Computed values

| Compound | System | Functional | Remark | Result |
|---|---|---|---|---|
| non-crystalline In-Zn oxide of metal composition In:Zn = 1:1 | O atom (neighbours In at 2.03 Å (which has 5 O), In at 2.07 Å (6 O), In at 2.14 Å (6 O); 3.11 Å from the defect) at an O vacancy holding one H (charge +1; as H on metal; the missing O was bonded to 3 In and 1 Zn; nearest metals In at 2.0 Å, In at 2.3 Å, In at 2.5 Å, Zn at 2.6 Å and Zn at 2.6 Å) | r2SCAN ΔSCF | not checked against measurements; a learned potential made the glass; without the cell's charged background, about 0.2 eV higher per unit of positive charge | core-level O 1s binding-energy shift (relative to its element's mean in the defect-free film) -0.30 eV |
| P at the Σ3 (111)[1-10] STGB of Mo (bcc) | with 1.45 solute atoms per square nanometre | PBEsol | the same calculation in r2SCAN missed its lab check | segregation energy from its most stable site in bulk Mo (negative if bound) (most stable site) -1.58 eV |